Simulation summary

BaLa3O3 [C2]; r²SCAN; density: 5.66 g/cm³; energy above competing phases: 56 meV/atom; cohesive energy: 5.77 eV/atom; states at Fermi level: 0.24 per eV per atom
Sr2YMnO5 [P21/m]; r²SCAN+U; density: 5.16 g/cm³; energy above competing phases: 63 meV/atom
LiTi2Te4 [R-3m]; r²SCAN+rVV10; energy of formation: -0.86 eV per atom
(111)-oriented CoNi6Ga surface [P4/mmm]; r²SCAN; surface energy: 2.25 J/m²
(221)-oriented MnAl3 surface [Pm-3m]; r²SCAN; surface energy: 1.13 J/m²
Cu2SiO3(SeO3) [P-1]; r²SCAN+rVV10; volume: 12.9 Å³ per atom
(331)-oriented half-Heusler LiCaAs surface; r²SCAN (remark: may be polar); surface energy: 0.68 J/m²
InSiS [R-3m]; r²SCAN+rVV10; density: 3.98 g/cm³; energy above competing phases: 35 meV/atom; cohesive energy: 3.95 eV/atom
wurtzite-derived β-CuGaO2; r²SCAN; net moment: 0.00 μB per atom
KFeO2 [Pna21]; a learned potential, harmonic, on a structure that the potential relaxed and DFT didn't; lowest optical phonon at Γ (negative if imaginary) by a learned potential: 67 cm⁻¹; highest phonon at Γ without the LO shift by a learned potential: 775 cm⁻¹; lowest phonon among the waves that double the cell (negative if imaginary) by a learned potential: 21 cm⁻¹; most imaginary phonon (negative, or 0 if there is none) by a learned potential: 0 cm⁻¹; top of the phonon spectrum by a learned potential: 775 cm⁻¹; mean phonon frequency by a learned potential: 297 cm⁻¹
MnGeO4 [I41md]; HSE06; mean altermagnetic splitting in HSE06: 0.049 eV
Sr2Ag2O3 [C2/m]; r²SCAN; volume: 17.5 Å³ per atom
(103)-oriented Mo3Cr surface [P4/nmm]; r²SCAN; work function: 4.43 eV
CuMgOF2 [P2/m]; r²SCAN; largest atomic moment: 0.60 μB; magnetisation: 0.00 T; lead of parallel spins over the best other order: -54 meV per magnetic atom
BiSeO2 [Cm]; r²SCAN+rVV10; net moment: 0.00 μB per atom
ZrWTe4 [C2/m], spin-restricted; r²SCAN+rVV10; calculated band gap: 0.00 eV
AlV3S6 [P-1], double counting: fixed, bands: pbesol, kelvin: 600; PBEsol+DMFT at 600 K with a fixed double counting; magnetic ions' share of the states at the poorer edge of the gap by DMFT, taken as 0 if there is no gap or a wide band sets it: 0.00 %
Pd7In5 [C2/m]; r²SCAN; volume: 17.0 Å³ per atom
Cr5B [Pmmn]; r²SCAN; largest atomic moment: 2.43 μB; magnetisation: 0.00 T; size of the spin polarisation at Fermi level: 0.00 %
V3(PO4)2 [C2/m]; r²SCAN; bulk modulus: 161 GPa
ZrGe7 [Cmcm]; r²SCAN; energy of formation: -0.15 eV per atom
Ti2RuO6 [P21/c]; r²SCAN; energy of formation: -2.60 eV per atom
Mn2Au2Te [C2/m]; r²SCAN+rVV10; density: 9.49 g/cm³; energy above competing phases: 169 meV/atom; cohesive energy: 3.65 eV/atom; states at Fermi level: 0.19 per eV per atom
KMo3Si2O9 [Ama2]; r²SCAN; volume: 12.8 Å³ per atom